Simulation summary

formula & symmetry & theory & site moments (Np) [μB] & site moments (Se) [μB] \\
\hline
CsNpSeF$_2$ & Cmcm & r2SCAN+rVV10 & 3.25 & -0.05 \\